crystal & symmetry & case & functional & remark & result \\
\hline
AgAlTeS & Cc & neutral silver-site vacancy (V$_{\mathrm{Ag}}$), at the Ag-rich extreme & r2SCAN+rVV10 & - & formation energy E$_f$ 0.75 eV \\
BiCrSb$_{14}$Te$_{24}$ & Cm & - & hybrid DFT (HSE06) & - & calculated band gap 0.44 eV \\
Ag2HgGeS4 & Pc & neutral Ag vacancy & r2SCAN+rVV10 & - & vacancy-induced change in total magnetic moment 0.00 μB \\
NaLiAu$_2$Ge$_2$ & Imm2 & - & DFT (r2SCAN) & - & net spin moment 0.00 μB/atom \\
SrMg$_2$O$_3$ & Immm & (103) face & DFT (r2SCAN) & - & specific surface energy 1.28 J m⁻² \\
Mg2SnO4 & Pbam & - & HSE06 with spin-orbit coupling where it matters, over all directions & - & electron band mass 0.33 m_e \\
In$_{15}$MoSe$_{16}$S$_8$ & Cm & - & r2SCAN+rVV10 & the magnetic order is undecided & net spin moment 0.07 μB/atom \\
cadmium metagermanate ilmenite & - & (0001) face, atoms: as cut, against: water & HSE06, as a correction to r2SCAN+rVV10 & - & ionization potential from the HSE06 hybrid functional 4.80 eV; EA (HSE06) 1.36 eV \\
LaCo$_5$P$_3$ & Cmcm & - & DFT (r2SCAN) & - & degree of elongation of the equilibrium particle shape 1.01; flatness of the equilibrium crystal shape 1.052; proportion of the equilibrium particle surface occupied by the dominant facet type 18 %; weighted surface energy of the Wulff shape 1.77 J m⁻²; formation energy of a 5 nm nanoparticle -0.537 eV/atom; equilibrium morphology sphericity 0.96 \\
ScIn8(AsF6)7F6 & R-3 & - & DFT (r2SCAN) & - & E$_{form}$ -2.36 eV/atom \\
Zr6RuO & Pmc21 & (610) surface & DFT (r2SCAN) & - & workfunction 3.65 eV \\
Hf9W4B & P63/mmc & - & DFT (r2SCAN) & - & crystallographic density D$_x$ 14.52 g/cm³; energy relative to the most stable decomposition products 10 meV/atom; atomisation energy per atom 7.03 eV/atom; electronic DOS g(E$_F$) 0.53 per eV per atom \\